At the r²SCAN level, a complex of Hf on the Al site and Li on the Al site in wurtzite AlN (P63mc) (net charge -1 e) (remark: such values missed their lab check) shows a N 1s binding energy shift relative to defect-free bulk in the initial-state approximation (single atom 1.4 Å from the defect centre) of -0.98 eV, a N 1s binding energy shift relative to defect-free bulk in the initial-state approximation (single atom 1.9 Å from the defect centre) of -0.88 eV, an initial-state N 1s BE shift vs. the perfect crystal (avg. of 2 atoms, 2.7 Å from defect center) of -0.26 eV, an initial-state N 1s BE shift vs. the perfect crystal (avg. of 2 atoms, 3.0 Å from defect center) of -1.68 eV, a N 1s binding energy shift relative to defect-free bulk in the initial-state approximation (single atom 3.4 Å from the defect centre) of -0.02 eV and a N 1s binding energy shift relative to defect-free bulk in the initial-state approximation (single atom 4.2 Å from the defect centre) of -0.50 eV.